Computed values

PBEsol gives a Va_Sn^0 center in Cu2ZnSnSeTe3 (No. 8) (supercell size: 32 atoms, reference: pure elements) an energy of formation of 2.1 eV.
r2SCAN gives a Va_Mn^0 center (site 2 of 2) in Mn2Fe2Co2GaAl (No. 115) (supercell size: 32 atoms, reference: pure elements) (remark: doubtful: it relaxed to a cell whose proportions differ from the given one's by over 8%) an energy of formation of 0.4 eV.
BLYP gives a neutral C interstitial in La2Zn5Al3 (P-4m2) (30-atom cell, from the pure elements) (remark: doubtful: it includes the strain energy of another functional's geometry) an energy of formation of 1.3 eV.
r2SCAN predicts that a Va_Si^0 center (site 1 of 13) in Sn3Si13 (No. 160) (in the silicon-rich limit, using a cell of 48 atoms) has an energy of formation of 1.4 eV.
HSE06 gives a neutral N vacancy (site 2 of 2) in Al4N2PAs (P3m1) (32-atom cell, from the pure elements) (remark: doubtful: it includes the strain energy of another functional's geometry) an energy of formation of 3.7 eV.
PET-OMat-S (machine-learned potential) predicts that a Va_Ga^0 center (site 2 of 6) in Ga6As5Sb (No. 156) (supercell size: 36 atoms, reference: pure elements) has an energy of formation of 2.8 eV.
r2SCAN-L predicts that a neutral P interstitial in Y2Pd6P3 (P31m) (33-atom cell, from the pure elements) (remark: doubtful: it includes the strain energy of another functional's geometry) has an energy of formation of 0.3 eV.
r2SCAN+rVV10 gives a Va_Se^0 center (site 1 of 3) in Pb5SnSe3Te3 (No. 8) (supercell size: 36 atoms, reference: pure elements) an energy of formation of 2.7 eV.
HSE06 gives a Va_Al^0 center in HfPd6Al (No. 123) (supercell size: 32 atoms, reference: pure elements) (remark: doubtful: it includes the strain energy of another functional's geometry) an energy of formation of 4.2 eV.
PET-MAD-S 1.6 (machine-learned potential) predicts that a Va_S^0 center (site 1 of 3) in Cd4Hg2S5Te (No. 21) (supercell size: 24 atoms, reference: pure elements) has an energy of formation of 1.8 eV.
PBEsol predicts that an Ag_Pt^0 center in Mo6PtAg (No. 200) (supercell size: 32 atoms, reference: pure elements) has an energy of formation of 1.9 eV.
PBEsol predicts that a B_i^0 center in Sr3Ta2O7 (No. 139) (supercell size: 24 atoms, reference: pure elements) has an energy of formation of 1.3 eV.
HSE06 predicts that a neutral Sb-on-Sc antisite in ScPd6Sb (P4/mmm) (32-atom cell, from the pure elements) (remark: doubtful: it includes the strain energy of another functional's geometry) has an energy of formation of 1.9 eV.
HSE06 predicts that a Va_Ge^0 center in Sc3ZnAl3Ge2 (No. 157) (supercell size: 27 atoms, reference: pure elements) (remark: doubtful: it includes the strain energy of another functional's geometry) has an energy of formation of 2.4 eV.
PBEsol predicts that an Ag_Ca^0 center (site 1 of 2) in Ca2YAgSe4 (No. 10) (supercell size: 32 atoms, reference: pure elements) has an energy of formation of 4.5 eV.
r2SCAN gives a neutral Pd vacancy in Pd2Se3 (R-3c) (30-atom cell, Se-rich) (remark: doubtful: it includes the strain energy of another functional's geometry) an energy of formation of 0.4 eV.